Calculated properties

19.1°[111] (-1 5 -4)/(-1 2 -1) ATGB in fcc Ir
functional: DFT-r2SCAN
area-normalised excess volume: 0.37 Å
min. Ir-Ir interatomic distance, d_min: 2.43 Å

asymmetric 26.5° grain boundary (7 -12 4)/(-13 -6 2) (Σ19) in CsCl-type NiAl
functional: DFT-r2SCAN
area-normalised excess volume: 0.25 Å
min. Al-Al interatomic distance, d_min: 2.49 Å
closest Al-Ni approach: 2.28 Å
min. Ni-Ni interatomic distance, d_min: 2.44 Å

asymmetric 41.0° grain boundary (1 -11 7)/(3 -3 1) (Σ57) in fcc Rh
functional: DFT-r2SCAN
area-normalised excess volume: 0.34 Å
min. Rh-Rh interatomic distance, d_min: 2.35 Å